DFT results

Formula & Space group & Case & Method & Remark & Result \\
\hline
Nb4VC3 & P63/mmc & - & GGA-PBEsol & - & net magnetic moment 0.28 μB per atom \\
InSbO4 & Cmmm & - & r2SCAN meta-GGA & - & shear modulus (Hill average) 83.88 GPa; Young's modulus (Hill average) 219.0 GPa; Poisson's ratio (Hill average) 0.305; longitudinal speed of sound in a polycrystal 6.664 km/s; transverse speed of sound in a polycrystal 3.527 km/s; elastic Debye temperature 508.0 K \\
monoclinic Ga₂HgCu₂S₅ & Cm & at the lattice parameters of Cu₂HgIn₂S₅ & HSE06 hybrid DFT & - & computed smallest direct gap 0.891 eV \\
orthorhombic VK₂Cl₃F & Immm & ISPIN = 1 & TM & - & density of states within about 0.4 eV of the Fermi level 0.802 states/eV per atom \\
trigonal ordered SnS₁.₅Te₀.₅ & P3m1 & uniaxially strained by -1.5% along [11̄00] & rev-vdW-DF2 & - & mean transverse strain 0.510 % \\
monoclinic TaCrCa₂O₆ & C2/m & - & GGA-PBEsol & - & largest spin moment on one atom 2.564 μB \\
orthorhombic Zn₃BeTeS₃ & Amm2 & - & GGA-PBEsol & - & formation energy -0.71 eV per atom \\
rhombohedral barium chromate(V) (Ba₃Cr₂O₈) & R3̄m & - & PBEsol+DMFT & - & largest lasting moment of a d shell in the paramagnet 0.939 μB; largest instantaneous moment of a d shell 1.786 μB; mass enhancement of the quasiparticles 2.091 \\
monoclinic carbon tet (CCl₄) & C2/c & - & HSE06+D3 & - & computed band gap 6.30 eV \\
tetragonal AgZrHf & I4mm & - & N12 & - & density of states within about 0.2 eV of the Fermi level 0.519 states/eV per atom; mean Fermi velocity 4.295 10⁵ m/s; shear modulus (Hill average) 47.69 GPa; Young's modulus (Hill average) 125.3 GPa; energy relative to the P4/nmm structure -1.88 meV/atom; Poisson's ratio (Hill average) 0.314 \\
rhombohedral Ir₄FeSi₂ & R3̄m & - & PET-OMat-S (machine-learned potential) & - & bulk modulus 234 GPa \\
rhombohedral CoMn₃Nb₂ & R3̄m & - & WC & doubtful: it includes the strain energy of another functional's geometry & formation energy -0.21 eV per atom \\
hexagonal Mo₃Ni₂O₈ & P6₃mc & +2% biaxial strain parallel to (0001) & r2SCAN meta-GGA & doubtful: this method may have relaxed the cell to another structure than the given one & volume 11.4 Å³ per atom \\
Fe2Pt3Ni2 & Cm & - & rMS-RPBEl & - & net magnetic moment 1.19 μB per atom \\
tetragonal NiScC₂ & P4/nmm & - & PBEsol+DMFT & - & largest lasting moment of a d shell in the paramagnet 0.057 μB; largest instantaneous moment of a d shell 1.037 μB; mass enhancement of the quasiparticles 1.174 \\
PtRhCo8 & P4/m & +3% biaxial strain in the (001) plane, other dimensions held & GGA-PBEsol & - & density of states within about 0.2 eV of the Fermi level 1.230 states/eV per atom; spin polarisation near the Fermi level -71.64 %; largest spin moment on one atom 1.752 μB; mean in-plane stress, positive in tension 13.37 GPa \\